DFT results

[RPBE//r2SCAN+rVV10] initially clean (100) surface of ZrN after 2.4 N per nm² have each been replaced by 2 O, removal of one surface atom as ZrO2(g), A = 0.84 nm² per surface cell (remark: not checked against measurements; a rebuilt layer, which a real surface needn't reach; an upper bound): ΔE_rem (minimum over sites found, any ligands supplied by the surface) = 5.11 eV
[HSE06] corundum (alumina), Zr-for-Al substitution (ZrAl), overall spin moment 1 μB when the defect charge is 0, 2 μB when it is -1 (remark: such energies were too low in their lab check): optical ionization energy (vertical) for electron detrapping from charge -1 = 1.88 eV, photon energy of vertical emission on hole capture at charge -1, if radiative = 6.24 eV
[PBEsol on HSE06 geometries] boron nitride (BN) in F-43m, vanadium-for-B substitution, charge +1, spin 1/2, about D2d symmetry, nucleus: B with 4 N at 1.54 to 1.57 Å, 2.62 Å from the atom with the most spin, mean of 4 alike (remark: not a gapped ground state in this method): ¹¹B Fermi contact term A_iso = 2.51 MHz, axial part b of the boron-11 hyperfine tensor (where A∥ = a + 2b) = 1.28 MHz, CQ(¹¹B) = 0.55 MHz, net spin within the atom's Voronoi cell = 0.002 electrons
[r²SCAN] N vacancy with added F near the interface of SiO2 on the polar faces of GaN, interface 1 (SiO2 on Ga-polar GaN(0001)), 1.3 Å into the GaN (remark: one site in one model; the defect moves or rebonds away from this site; includes a wider rearrangement of the stack; a lower state of another sort isn't counted; its rebonding leaves an atom further out short of a bond; not checked against measurements): EB for F relative to F_i 4.9 Å into GaN (EF at GaN VBM, EB > 0 bound) = 3.55 eV
[transition-state theory on r2SCAN+rVV10] a single Ni adatom on Ti(0001) under 1.5% of biaxial tension (remark: not checked against measurements; the adatom is metastable, as it's lower once it enters or rearranges the surface; the saddle is unconfirmed; the prefactor is assumed, and may be tenfold off): single-path hopping rate in the most favorable direction at 25 °C = 5.6e+10 s⁻¹, single-path hopping rate in the most favorable direction at 100 °C = 1.8e+11 s⁻¹
[BEEF-vdW on rescaled rev-vdW-DF2 geometries] (10-11) face of ruthenium with one cobalt atom incorporated substitutionally in its first atomic layer (remark: the same calculation in rev-vdW-DF2 missed its lab check on pure metals): formation energy of substitutional Co with respect to elemental solid Ru and ferromagnetic bulk Co = 0.05 eV
[HISS] V_Ge near the HfO2/Ge(001) interface, HfO2 on the upper Ge(001) face, interface 1, 4.7 Å into the Ge, site with 4 Ge bonds, EF = E_VBM(Ge), μ from Ge (remark: one site in one model; not checked against measurements): defect formation energy E_f for q = +2 = 3.84 eV, defect formation energy E_f for q = +1 = 3.66 eV, defect formation energy E_f for q = 0 = 3.68 eV, defect formation energy E_f for q = -3 = 5.30 eV
[rev-vdW-DF2] bare (101)-oriented anatase TiO2 substrate, ordered monolayer of the alcohol C10H5F17O (R-OH → RO* + H*, R = 1H,1H,2H,2H-perfluorodecyl, H* on a surface anion), 3.45 molecules/nm², 2 per cell (remark: protons moved, so the layer isn't quite the equation's product): total number of gauche linkages in the tails = 0 per cell, mean number of surface anchoring bonds = 1 per molecule, mean d(O_mol–Ti_surf) = 2.26 Å
[r2SCAN+rVV10] one Hf atom on unsupported monolayer hexagonal BN containing a Stone-Wales defect, deposited from above, final relaxed position (remark: this method missed its lab check; the atom heals the defect): height above the mid-plane of the sheet = 0.93 Å
[LAK on r2SCAN geometries] amorphous In-Zn oxide (In:Zn = 5:1), O atom (bonded to 2 In and 2 Zn at 1.96 to 2.39 Å), defect-free, quenched sample 4 (remark: such values missed their lab check; a learned potential made the glass; the sign means little, as η is near 1): ¹⁷O quadrupolar coupling constant C_Q = 1.34 MHz
[HSE06] monoclinic hafnium oxide in P21/c, W–Y defect pair (WHf–YHf), charge -1, spin 1, about C1 symmetry, nucleus: Y with 7 O at 2.17 to 2.36 Å, part of the defect, 3.31 Å from the atom with the most spin (remark: hardly checked against measurements for such a metal; the isotropic part lacks core polarization): smallest-magnitude principal value of the ⁸⁹Y hyperfine tensor = -1.14 MHz, ⁸⁹Y principal hyperfine coupling constant (intermediate in magnitude) = -1.25 MHz, ⁸⁹Y HFC principal value (largest in magnitude) = -1.66 MHz
[r2SCAN+rVV10] WCl5 adsorbed on Si0.5Ge0.5(100) with OH on the Si and H on the Ge of each dimer, on alternate sides of the row, molecularly adsorbed at 0.82 per nm² (remark: the gap nearly closes, so it's sensitive to the cell and method; one random arrangement of the alloy): shortest W-O bond length between adsorbate and surface = 2.14 Å, shortest H···Cl hydrogen-bond distance (surface O-H donor) = 2.38 Å, largest Δr(W–Cl) upon adsorption = 0.114 Å
[r2SCAN+rVV10] C-substituted t-phase Hf0.5Zr0.5O2 (space group P42/nmc), 3.12% of anion sites C, 3.12% of O sites vacant for charge compensation, cell and ions relaxed to zero stress, single Hf16Zr16C2O60 SQS cell: ECN(C) = 4.0, mean bond length at C sites = 2.162 Å
[r2SCAN ΔSCF on r2SCAN+rVV10 geometries] clean (110) surface of RuAl, C atom (bonded to H and 2 C, and to Ru of the surface; one of 4 alike) of intact adsorbed phenol, surface concentration Γ = 1.00 nm⁻² (remark: its lab check passed, but had no case like this): C 1s core-level binding energy relative to EF (calibrated against one experimental peak) = 284.24 eV
[r²SCAN] niobium trialuminide (NbAl3) in I4/mmm, D0_22 structure, biaxial tension in (110) with ε₁₁ = ε₂₂, σ₃₃ = 0 along the plane normal (remark: past the first instability in r2SCAN): min. phonon freq. (14% biaxial strain, small-supercell q-points, excl. Γ acoustic modes, imaginary if < 0) = -0.82 THz
[r²SCAN] Ga dangling bond (backed by three N) with added SH near the interface of Al2SiO5 on GaN(0001), interface 1 (Al2SiO5 on Ga-polar GaN(0001)), 0.8 Å into the GaN (remark: one site in one model; the site was built around H, so may be tight; a lower structure may be missing; the passivant also bonds to other atoms; includes a wider rearrangement of the stack; its depth differs with its charge; not checked against measurements): passivation reaction energy (negative if exothermic) exchanging atoms with orthorhombic S8 and H2 molecules (Fermi level at mid-gap of GaN) = 1.39 eV, H2S-based passivation reaction energy with 1/2 H2 by-product (negative if exothermic), Fermi energy at mid-gap of GaN = 1.67 eV
[LDA] polar orthorhombic (Pca21) ZrO2 with Lu on 6.25% of the cation sites and compensating vacancies on 1.56% of the O sites, (111) film, 0% biaxial strain, Zr30Lu2O63 SQS cell, homogeneous polarization switching via the tetragonal phase (remark: not checked against measurements): ΔEsw (switching barrier) = 27.4 meV per formula unit, end-point energy difference of the switching path (final minus initial) at fixed dopant arrangement = 7.7 meV per formula unit, ferroelectric polarization Ps along c, half of the total reversal 2P_s = 51.2 μC cm⁻²
[r²SCAN] amorphous InGaO_x (In/Ga = 3/1), O atom (bonded to 3 In; 3.73 Å from the defect) at interstitial H (charge -1; as H on metal; nearest metals In at 1.8 Å, In at 1.9 Å, Ga at 2.8 Å, In at 3.1 Å and In at 3.4 Å) (remark: not checked against measurements; a learned potential made the glass; usually not the lowest form at this charge; without the cell's charged background, about 0.2 eV higher per unit of positive charge; with the core hole its sign may differ): initial-state contribution to the O 1s binding energy shift from the average over O atoms in the defect-free film = -0.29 eV, change in the atom's initial-state O 1s binding energy on introducing the defect = -0.05 eV
[RPBE on r2SCAN geometries] Ni3Si in Pm-3m, Au on Ni's site, rich limits set by the pure elements or spontaneous vacancies, ignoring other compounds (remark: not checked against measurements): heat of solution of bulk gold at the Ni-rich limit = 1.33 eV, heat of solution of bulk gold at the Si-rich limit = 0.76 eV
[r2SCAN+rVV10] β-Si3N4(0001) surface with 6.0 NH2 groups and 6.0 NH groups per nm², etch step (*N)2HfF2 + HCl(g) → (*N)HfClF2 + *NH (HCl breaking the Hf-N back bond; once the site has reacted with 1 HF; Hf in place of the reacting Si atom; the site also has a dative bond to *NH; the site also has a dative bond to *NH2), 1.50 nm² slab model (remark: not checked against measurements; a proton is already shared or passed in the adsorbed state): energy of adsorption before reaction (negative = favourable) = -1.20 eV
[rev-vdW-DF2] bare Ir(111), band of the bend of CH bonded to two C, Ir and Pt (mixed with the C-C stretch of CH bonded to two C and Pt; C-C stretch of CH2 bonded to C and Ir; the 3rd highest in wavenumber of 5 such; one mode per cell) at the reacting site after the step Pt(MeCp)Me3 → C9H15Pt* + H* (Pt(MeCp)Me3 dissociates at a C-H bond of the ring's methyl), 1.0 nm² cell (remark: not checked against measurements; the product may have lower forms): surface-normal component of the infrared intensity per cell = 0.5 km/mol
[HSE06] gallium nitride (GaN), Be–Cd defect pair (BeGa–CdGa), ground-state structure at each charge state q (remark: the pair may not be bound; not checked against measurements): lowest principal value of the force dipole tensor at defect charge q = -2, Fermi level at the top of the valence band (positive when it dilates the crystal) = 0.7 eV, middle eigenvalue of the elastic dipole tensor, charge state -2, EF at the valence band maximum (positive for lattice expansion) = 1.6 eV, highest principal component of the elastic dipole tensor, P_max (charge state -2, Fermi level at the valence band maximum, positive for expansion of the host) = 5.5 eV
[r²SCAN] an extra Cl atom in amorphous Ru70Ta30, in one cell, at the highest saddle of the easiest endless path, with nearby atoms Ru 2.22, Ta 2.30, Ta 2.42, Ru 2.44, Ru 2.61, Ta 2.77, Ta 2.79 Å away, without zero-point energy (remark: not checked against measurements; for H in metallic glasses such barriers are mostly above the measured ones; a learned potential made the glass): activation energy of permeability (per atom, from Cl2 gas) = 3.13 eV
[PBEsol + Landauer transport] Ti substituting for Al at the Σ5 (210)[001] symmetric tilt grain boundary in CsCl-type NiAl, 5.45 solute atoms per nm² (remark: the same calculation in r2SCAN missed its lab check on pure metals' clean boundaries; may not be converged): solute-induced increase in specific grain boundary resistance = 0.389 fΩ m², RA = 1.17 fΩ m², R̄ = 54.5 %, specific Landauer conductance (per unit area) = 0.4649 ×10¹⁵ S/m²
[HSE06 + a hydrogenic model with r2SCAN's band mass] zinc-blende GaSb in F-43m, interstitial K (remark: an unsure finite-size correction; a lower state may be missing; spin-orbit coupling matters here, and is left out; this method missed its lab check): ε(+/0) − Ev = 0.88 eV, Ec − ε(+/0) = 0.00 eV
[PBEsol on HSE06 geometries] monoclinic gallium oxide, Fe–Mg defect pair (FeGa–MgGa), charge 0, spin 2, on the Ga site with 6 O at a mean 2.00 Å and the Ga site with 6 O at a mean 2.00 Å, about C1 symmetry, nucleus: Ga with 4 O at 1.82 to 1.88 Å, 3.33 Å from the atom with the most spin (remark: the isotropic part lacks core polarization): Fermi contact term for ⁶⁹Ga = 9.79 MHz, ⁶⁹Ga anisotropic hyperfine parameter b (A∥ = a + 2b) = 1.39 MHz
[r2SCAN+rVV10] wurtzite ZnS alloyed with Cd at 8.33% of the cation sites, cell and ions relaxed to zero stress, single Zn44Cd4S48 SQS cell (remark: not checked against measurements): kt² = 0.5 %
[finite-field PBEsol] OH/H-terminated AlN(10-10) (one OH on each surface Al, one H on each surface N), those unreacted N-H bonds that were held in place (6 per cell) around the step O-H* + Hf(NMe2)4 → O-Hf(NMe2)3* + HNMe2, A_cell = 0.9 nm² (remark: not checked against measurements; each bond is taken as a local mode): total IR int. of their str. modes (before step, out-of-plane E-field) = 123 km/mol
[r²SCAN] cubic La2O3 in Ia-3, Br on O's site: Bader charge on Br for defect charge state q = +1 = -0.70 e
[HSE06] monoclinic zirconia, Ga–Ge defect pair (GaZr–GeZr), spin-1/2 center with charge 0 and roughly C1 symmetry (remark: a lower, rearranged state exists): integrated spin density summed over all Ga sites = -0.01 electrons, integrated spin density summed over all Ge sites = -0.01 electrons, integrated spin density summed over all O sites = 1.02 electrons, integrated spin density summed over all Zr sites = -0.01 electrons
[harmonic transition-state theory on rev-vdW-DF2] splitting of surface-bound BOC(CH3)(CHC(CH3)(O)) into surface-bound acac and one B adatom on the (100) face of Rh, acac: acetylacetonate (remark: this method missed its lab check on barriers): log10(kf/s⁻¹) at 200 °C = 1.2, log10(kf/s⁻¹) at 300 °C = 3.3, log10(kf/s⁻¹) at 400 °C = 4.7, log₁₀(k_−1/s⁻¹), reverse step, per site with θ = 1 for each reacting adsorbate, T = 300 °C = 5.0
[PBEsol ΔSCF on r2SCAN+rVV10 geometries] Si(111)-2×2 with adatoms plus rest atoms, clean, Cl atom (in BCl2; bonded to B; one of 2 alike) of reacted BCl3 (split into BCl2 (on Si) and Cl (on Si)), surface concentration Γ = 0.65 nm⁻² (remark: not checked against measurements; the real surface's full reconstruction is left out; other products may be lower; less sure, as electrons probably drifted into a level that the hole pulls down): Cl 2p3/2 XPS chemical shift referenced to the Cl atom bonded to B in the free BCl3 molecule = -2.28 eV